Simulation summary

With r2SCAN+rVV10, we obtain for (2,4-dimethylpentadienyl)(ethylcyclopentadienyl)ruthenium adsorbed on a full inhibitor layer of acetylacetone (enol) (bound by Hacac + NH2* → C5H7O2* + NH3; 3.4 per nm²), less one molecule per cell, on amorphous Si3N4, surface groups: 4.3 NH2/nm² + 4.3 NH/nm² (A = 1.16 nm² per cell) (remark: not checked against measurements; crowded by its periodic images; one patch of a glass that a learned potential made; the slab has a lower form) a molecular E_ads, negative for exothermic adsorption of -0.92 eV.

Calculations on tetrakis(dimethylamido)hafnium adsorbed on a full inhibitor layer of pyrrole (bound by pyrrole → C4H4N* + ½ H2; 4.7 per nm²), less one molecule per cell, on clean W(110) surface (A = 1.48 nm² per cell) with rev-vdW-DF2//r2SCAN+rVV10 (remark: not checked against measurements) yield a molecular E_ads, negative for exothermic adsorption of -0.97 eV.

Calculations on HfI4 adsorbed on a full inhibitor layer of (dimethylamino)trimethylsilane (bound by SiMe3(NMe2) + H* → SiC3H9* + C2H7N; 2.5 per nm²) on amorphous HfO2 with 6.7 OH per nm² (1.19 nm² cell) with HSE06-D3(BJ)//r2SCAN+rVV10 (remark: not checked against measurements; one patch of a glass that a learned potential made) yield a molecular E_ads, negative for exothermic adsorption of -1.57 eV.

With optB88-vdW//r2SCAN+rVV10, we obtain for bis(tert-butylimido)bis(dimethylamido)molybdenum adsorbed on a full inhibitor layer of pyridine (bound by pyridine → C5H4N* + ½ H2; 4.6 per nm²), less one molecule per cell, on bare Mo(110) (1.54 nm² cell) (remark: not checked against measurements; its electronic state is in doubt) a molecular E_ads, negative for exothermic adsorption of -1.15 eV.

Calculations on tricarbonyl(trimethylenemethane)ruthenium adsorbed on a full inhibitor layer of butanal (bound by butanal → C4H7O* + ½ H2; 5.6 per nm²) on bare (100) face of TiN (A = 1.78 nm² per cell) with rev-vdW-DF2//r2SCAN+rVV10 (remark: not checked against measurements; its electronic state is in doubt) yield a molecular E_ads, negative for exothermic adsorption of -0.39 eV.

Calculations on MoO2Cl2 adsorbed on a full inhibitor layer of butylamine (bound by BuNH2 + OH* → C4H10N* + H2O; 3.6 per nm²) on amorphous Al2O3 with 7.2 OH per nm² (1.11 nm² cell) with r2SCAN+rVV10 (remark: not checked against measurements; one patch of a glass that a learned potential made; the slab has a lower form) yield a molecular E_ads, negative for exothermic adsorption of -0.97 eV.

With rev-vdW-DF2//r2SCAN+rVV10, we obtain for H2 adsorbed on a full inhibitor layer of 2,2,6,6-tetramethyl-3,5-heptanedione (enol) (bound by Hthd + OH* → C11H19O2* + H2O; 1.4 per nm²) on amorphous SiO2 with 4.1 OH/nm² (A = 1.45 nm² per cell) (remark: r2SCAN+rVV10 missed its lab check on layers' densities and losses; one patch of a glass that a learned potential made; the reference surface relaxed to a lower form; the slab has a lower form) a molecular E_ads, negative for exothermic adsorption of -0.06 eV.

Calculations on HfCl4 adsorbed on a full inhibitor layer of trimethylamine (bound by NMe3 → C3H8N* + ½ H2; 3.2 per nm²) on bare Ru(0001) (1.57 nm² cell) with optB88-vdW//r2SCAN+rVV10 (remark: not checked against measurements; it binds more strongly between the inhibitors) yield a molecular E_ads, negative for exothermic adsorption of -0.61 eV.